Compound; Case; Theory; Remark; Base-10 logarithm of the forward reaction rate (s⁻¹ per vacant site) for the gaseous reactant at 1 Torr and 100 °C; Base-10 logarithm of the forward reaction rate (s⁻¹ per vacant site) for the gaseous reactant at 1 Torr and 200 °C; Base-10 logarithm of the forward reaction rate (s⁻¹ per vacant site) for the gaseous reactant at 1 Torr and 300 °C; Base-10 logarithm of the forward reaction rate (s⁻¹ per vacant site) for the gaseous reactant at 1 Torr and 400 °C; log_10 k(100 °C) for barrier crossing by the adsorbed reactant (k in s⁻¹); log_10 k(200 °C) for barrier crossing by the adsorbed reactant (k in s⁻¹)
β-Si3N4(0001) terminated with 6.0 NH2 and 6.0 NH groups per nm²; "reaction N-Ti(NH2)2(NMe2)* + NH3 → N-Ti(NH2)3* + HNMe2 (co-reactant's ligand exchange; following N-H* + Ti(NMe2)4 → N-Ti(NMe2)3* + HNMe2 and then N-Ti(NMe2)3* + NH3 → N-Ti(NH2)(NMe2)2* + HNMe2 and then N-Ti(NH2)(NMe2)2* + NH3 → N-Ti(NH2)2(NMe2)* + HNMe2; the grafted Ti is bonded to one NH of the surface), 1.50 nm² surface cell"; transition-state theory on rev-vdW-DF2//r2SCAN+rVV10; r2SCAN+rVV10 missed its lab check on barriers; -4.4; -3.0; -2.1; -1.4; 1.7; 4.1